r²SCAN+rVV10 predicts that aluminum and tantalum co-doped HfO₂, monoclinic P21/c polymorph, 3.12% and 3.12% of cation sites respectively (σ = 0, single SQS configuration, Hf₃₀AlTaO₆₄) (remark: not checked against measurements) has a shortest pseudocubic lattice parameter of 5.078 Å, an intermediate pseudocubic lattice parameter of 5.155 Å and a max(apc, bpc, cpc) of 5.264 Å.

LAK on r²SCAN geometries predicts that an In atom (bonded to 5 O; 3.89 Å from the defect) at interstitial H (charge +1; as a hydroxyl; nearest metals In at 2.6 Å, In at 2.7 Å, Zn at 2.9 Å, In at 2.9 Å and In at 3.1 Å) in amorphous indium gallium zinc oxide with an atomic ratio of In:Ga:Zn = 3:1:1 (remark: such values missed their lab check, which had only other elements; a learned potential made the glass) has a ¹¹⁵In C_Q of -198 MHz.

scalar-relativistic r²SCAN predicts that an isolated pair of neutral As and Bi atoms (lowest electronic state found) has an energy separation of the two lowest-lying electronic configurations found at an internuclear distance of 0.35 Å of 0.67 eV, an energy separation of the two lowest-lying electronic configurations found at an internuclear distance of 0.45 Å of 0.14 eV, an energy separation of the two lowest-lying electronic configurations found at an internuclear distance of 0.5 Å of 0.03 eV, an energy separation of the two lowest-lying electronic configurations found at an internuclear distance of 0.6 Å of 0.02 eV, an energy separation of the two lowest-lying electronic configurations found at an internuclear distance of 0.7 Å of 0.08 eV and an energy separation of the two lowest-lying electronic configurations found at an internuclear distance of 0.8 Å of 0.44 eV.

a collision-limit estimate on r²SCAN-D4//PBE0-D3(BJ) predicts that the gas-phase reaction [ZnMe(NMe2)]2 → 2 ZnMe(NMe2) (remark: not checked against measurements) has an upper bound on log10(k∞/s⁻¹) at 200 °C of 5.1, an upper bound on log10(k∞/s⁻¹) at 300 °C of 7.4 and an upper bound on log10(k∞/s⁻¹) at 400 °C of 9.0.

RPBE//PBE0-D3(BJ) predicts that the gas-phase reaction NCCHO → NCCO + H (remark: not checked against measurements) has a molar enthalpy of reaction at 298 K of 342.2 kJ/mol.

RPBE//rev-vdW-DF2 predicts that CO2 adsorbed on Ru(10-15) (remark: the same calculation in rev-vdW-DF2 missed its lab check) has an adsorbate binding energy (negative = attractive) of -0.19 eV and an energy of formation from H₂O(g), CH₄(g) and H₂(g) of 1.83 eV.

r²SCAN-D4//ωB97X-D3(BJ) gives the gas-phase electron–SbOBr₂ collision process yielding the SbBr₂⁺ fragment ion, a neutral O atom and 2 free electrons (remark: not checked against measurements) a thermochemical threshold Eth(0 K) of 11.21 eV.

RPBE on r²SCAN geometries gives Al substituting for Zr in amorphous Zr₄₁Si₁₁N₄₈ (sample mean, one value per site) (remark: not checked against measurements; a learned potential made the glass) an E_sub (vs. bulk Al and bulk Zr) of 1.28 eV.